First-principles data

Within r2SCAN+U, orthorhombic SrCu$_{2}$Ge$_{2}$O$_{7}$ (space group Pnma) is found to have a V/N of 13 Å³ per atom.

Within vdW-DF3-opt2, Y2BC (space group C2/m) is found to have a V/N of 18 Å³ per atom.

orthorhombic ordered Sc$_{2}$Se$_{0.5}$S$_{2.5}$ (space group Pmmm) was studied in r2SCAN+rVV10, where its V/N equals 22 Å³ per atom.

trigonal Mg$_{3}$Ta$_{6}$O$_{11}$ (space group P-3m1) was studied in r2SCAN, where its V/N equals 12 Å³ per atom.

Within r2SCAN, Be3P2 (space group I-42d) is found to have a V/N of 13 Å³ per atom.

Within r2SCAN, monoclinic Ti$_{3}$Be$_{7}$Si$_{2}$ (space group C2/m) is found to have a V/N of 11 Å³ per atom.

Within r2SCAN, monoclinic KPtBi (space group P2$_{1}$/m) is found to have a V/N of 30 Å³ per atom.

orthorhombic Pt$_{2}$Be$_{2}$Zn (space group Immm) (spin polarisation off) was studied in r2SCAN, where its V/N equals 12 Å³ per atom.

Within SCAN, monoclinic Pb$_{6}$ZrO$_{8}$ (space group P2$_{1}$/c) is found to have a V/N of 19 Å³ per atom.

Within r2SCAN+rVV10, cubic ordered In$_{2.5}$Ga$_{0.5}$O$_{4}$ (space group F-43m) is found to have a V/N of 13 Å³ per atom.

Within r2SCAN, hexagonal ScNbN$_{2}$ (space group P6$_{3}$/mmc) is found to have a V/N of 11 Å³ per atom.

Within r2SCAN+rVV10, orthorhombic Hg$_{2}$CdZnS$_{4}$ (space group Pmn2$_{1}$) is found to have a V/N of 24 Å³ per atom.

Within r2SCAN+U, orthorhombic BaCu$_{2}$O$_{4}$ (space group Pnma) is found to have a V/N of 16 Å³ per atom.

Li2SnF6 (space group P-31m) was studied in r2SCAN, where its V/N equals 11 Å³ per atom.

hexagonal InNb$_{3}$S$_{6}$ (space group P6$_{3}$22) was studied in r2SCAN, where its V/N equals 20 Å³ per atom.

tetragonal Cu$_{3}$Hg$_{2}$Ga$_{3}$Ge$_{4}$Te$_{16}$ (space group P-4) was studied in HSE06, where its V/N equals 31 Å³ per atom.

Within r2SCAN, Co2TiO6 (space group P21/c) is found to have a V/N of 9 Å³ per atom.

Within r2SCAN+rVV10, rhombohedral ordered Bi$_{2}$Te$_{2.5}$S$_{0.5}$ (space group R-3m) is found to have a V/N of 33 Å³ per atom.

Within r2SCAN, tetragonal NdZn$_{2}$Ga$_{2}$ (space group I4/mmm) is found to have a V/N of 19 Å³ per atom.

Within r2SCAN, trigonal CsLaNi$_{3}$Hf$_{2}$Te$_{6}$ (space group P31m) is found to have a V/N of 35 Å³ per atom.

Within r2SCAN, monoclinic YNb$_{5}$C$_{6}$ (space group C2/m) is found to have a V/N of 12 Å³ per atom.

triclinic Ba$_{3}$TeO$_{6}$ (space group P-1) was studied in r2SCAN, where its V/N equals 17 Å³ per atom.

Ti2V2AlC3 (space group P63/mmc) was studied in r2SCAN, where its V/N equals 11 Å³ per atom.

Within r2SCAN, La2AlI3 (space group P21/c) is found to have a V/N of 37 Å³ per atom.